Calculated properties

Calculations on AlFeRuRe in F-43m, #216 (lattice parameters set to MnRuFeAl values) with PBEsol+SOC yield a net magnetic moment of 0.4 μB per atom.

Calculations on Ru2Ni3Ag3 in Pmm2 with DFT (r2SCAN) yield a net magnetic moment of 0.8 μB per atom.

With AM05, we obtain for Cd₃MnMg₄S₄Te₄ in Cm, #8 (ε = +4.5% along [010], all other strain components zero) a net magnetic moment of 0.3 μB per atom.

With vdW-DF-cx, we obtain for In₁₂Mn in Im-3, #204 (1 GPa) a net magnetic moment of 0.3 μB per atom.

Calculations on CoCu2Ni2 in I4mm with hybrid DFT (HSE06) yield a net magnetic moment of 0.6 μB per atom.

Calculations on Pt₃Mo in Pm-3m, #221 (biaxially strained by -0.75% in the (001) plane) with DFT (LDA) yield a net magnetic moment of 0.0 μB per atom.

Calculations on Cr₃As₂O₈ in P-1, #2 (lattice parameters set to Cu₃As₂O₈ values) with hybrid DFT (HSE06) yield a net magnetic moment of 0.9 μB per atom.

Calculations on Pd₃EuB in Pm-3m, #221 with DFT (PBEsol) yield a net magnetic moment of 1.3 μB per atom.

Calculations on MnGe2SeTe2 in I4/mmm with DFT (r2SCAN) (remark: not the ground state) yield a net magnetic moment of 0.8 μB per atom.

With hybrid DFT (HSE06), we obtain for Fe3TlCd2 in P4/mmm a net magnetic moment of 1.4 μB per atom.

With WC, we obtain for CuCoNiW in F-43m, #216 (lattice parameters set to WRhCoCu values) (remark: doubtful) a net magnetic moment of 0.3 μB per atom.

With HISS, we obtain for InFe₇N₂ in Fm-3m, #225 a net magnetic moment of 1.7 μB per atom.